At the HSE06-D3(BJ) on r2SCAN+rVV10 geometries level, one H$_2$ molecule on freestanding 1H-MoS$_2$ monolayer with a one-ring vacancy cluster of three Mo and three S atomic columns (at the physisorption minimum) (remark: the molecule can also react with the sheet) shows a size of the largest atomic moment that opposes the main one (in its PAW sphere) of 0.53 μB, a size of the largest atomic moment (in its PAW sphere) of 0.62 μB and a calculated gap between the filled and empty levels at Γ (in a periodic sheet of 72 atoms) of 0.88 eV.